First-principles data

1. Ta2Be (I4/mcm), (310) surface: r2SCAN meta-GGA WF 4.2 eV
2. intermetallic AuGa (Pnma), (011) facet: r2SCAN meta-GGA WF 4.4 eV
3. intermetallic BaCuSn₂ (Cmcm), (100) facet: r2SCAN meta-GGA WF 3.2 eV
4. L10 MnAl, (201) facet: r2SCAN meta-GGA WF 4.3 eV
5. intermetallic Zr₂Ga (I4/mcm), (103) facet: r2SCAN meta-GGA WF 3.6 eV
6. Sc2RuAu (Fm-3m), (311) surface: r2SCAN meta-GGA WF 3.4 eV
7. intermetallic Fe₂TcAl (Fm3̄m), (331) facet: r2SCAN meta-GGA WF 4.5 eV
8. intermetallic Tc₂FeGa₃ (P4/mmm), (103) facet: r2SCAN meta-GGA WF 4.6 eV